At the RPBE//rev-vdW-DF2 level, the reaction Co(PF3)* → Co* + PF3* on Co/Si-terminated CoSi(100) precovered with 15.4 Si per nm² (in-plane cell area 1.17 nm²) (remark: this method puts whole depositions too far uphill; the surface itself rearranges; the layer rearranges into a higher form than its reference, and a lower one may exist) shows a reaction energy (each species adsorbed separately) of 0.92 eV.

According to HISS, a complex of F at an interstitial site and a Ge monovacancy in zinc-blende GeSi (alloy with ordered site occupancy, spin-only moment 2 μ_B at charge state -1, 1 μ_B at charge state -2) (remark: the spin is unsure; such values missed their lab check) has a vertical photoionization energy (electron release from charge -2) of 0.23 eV and a vertical emission energy if radiative (hole capture at charge -2) of 1.12 eV.

According to r²SCAN-D4/SMD//B3LYP-D4, the aqueous cleavage of the P-O bond of PO(OH)2-OPO(OH)2 (a cluster model of phosphosilicate glass) by HF (3 further explicit waters, etchant at 1 mol/L, associative path) (remark: this method missed its lab check; the change with temperature is unreliable) has a log10 of the Eyring rate per bond in s⁻¹ (80 °C, 1 mol/L of etchant) of 0.3.

At the LAK with a full core hole on r²SCAN geometries level, an O atom (neighbours In at 2.01 Å (which has 4 O), In at 2.17 Å (6 O), In at 2.30 Å (6 O), Zn at 2.32 Å (5 O); 2.28 Å from the defect) at an O vacancy (charge +2; the missing O was bonded to 2 In and 1 Zn; nearest metals Zn at 2.0 Å, In at 2.4 Å, In at 2.6 Å, In at 3.1 Å and Zn at 3.1 Å) in amorphous 4:2:3 indium-gallium-zinc oxide (spectrum broadened by 1 eV, photon energies calibrated using the experimental ZnO peak) (remark: such values missed their lab check; a learned potential made the glass) shows an onset of the O K-edge absorption (where the cross-section reaches 0.25 Mb) of 530.43 eV, a centroid of the O K-edge absorption (over 528 to 548 eV) of 538.09 eV, a peak energy of the O K-edge absorption (1st of 3 peaks) of 533.7 eV, a peak energy of the O K-edge absorption (2nd of 3 peaks) of 537.2 eV and a peak energy of the O K-edge absorption (3rd of 3 peaks) of 541.0 eV.

At the r²SCAN on r²SCAN+rVV10 geometries level, a surface Ti atom (bonded to 5 N, and to 2 C of the adsorbate; 0.1 Å below the adsorbate-free surface's top heavy atom) beside intact adsorbed C2H4 on bare TiN(100) (coverage 0.86 per nm²) shows a Bader charge of Ti (ground state) of 1.81 e and a Bader charge of Ti (with the core hole, counting its charge) of 1.44 e.

According to PBE0-D3(BJ)//ωB97X-D3(BJ), the gas-phase ligand exchange Pt(CH3)2(cod) + BH3 → PtH(CH3)(cod) + BH2CH3 (cod: 1,5-cyclooctadiene) (remark: not checked against measurements) has an activation enthalpy at 298 K (from separated reactants, singlet path) of -22.3 kJ/mol.

According to r²SCAN+rVV10, the reaction P-O + H2O → P-OH + H-O of one molecule with one P-O bond in BPSG with an atomic ratio B:P:Si = 3:2:14 (modeled as Si28B6P4O75) (for one 1.58 Å P–O bond chosen for a low-energy transition state, attacked P bonded to 4 O, leaving O bonded to 1 P and 1 Si with a bond angle of 131°) (remark: the glass is a bond-switching model; other bonds change too) has a zero-point correction to the energy of the molecule beside the bond before it reacts (relative to the free gas and the empty glass) of 0.13 eV.

At the PBEsol level, CuAuSn in I4/mmm (remark: not checked against measurements) shows a Fermi surface area summed over both spins of 28.5 Å⁻², a mean Fermi velocity of 11.4 ×10⁵ m/s and a density of states at the Fermi level of 0.295 states/(eV atom).

According to r²SCAN+rVV10//rev-vdW-DF2, adsorbed layer of N atoms on Al/Ir-terminated IrAl(110) (in-plane cell area 1.02 nm²) (remark: not checked against measurements) has a mean formation energy per adsorbate (1.0 per nm², against N2(g)) of -0.04 eV and a mean formation energy per adsorbate (3.9 per nm², against N2(g)) of 0.03 eV.

According to optB88-vdW//rev-vdW-DF2, the elementary step HCOOH* → HCO* + OH* on Mo(110) at an Cl precoverage of 8.9 nm⁻² (in-plane cell area 1.12 nm²) (remark: the same calculation in rev-vdW-DF2 missed its lab check on clean surfaces' barriers; the layer rearranges into a higher form than its reference, and a lower one may exist) has an activation barrier from the adsorbed reactant of 1.02 eV, a reverse activation barrier from the separately adsorbed products of 1.60 eV and an energy of the transition state relative to the gas-phase reactant of 0.71 eV.

At the HISS + transition-state theory with r²SCAN prefactors level, oxygen vacancy in amorphous indium–gallium–zinc oxide (In:Ga:Zn atomic ratio 3:2:1) (average over samples) (remark: a learned potential made the glass; not checked against measurements) shows an activation energy of the defect's diffusivity (charge +2, 100 to 400 °C) of 1.55 eV.

According to r²SCAN+rVV10, a C atom (bonded to N and 2 C, and to Ru of the surface; C-N 1.38 Å, C-C 1.42 to 1.46 Å, C-surface Ru 2.19 Å) of intact adsorbed benzotriazole on bare Ru(0001) slab (adsorbed at an areal density of 0.99/nm²) has a height above the adsorbate-free surface's top heavy atom of 2.0 Å.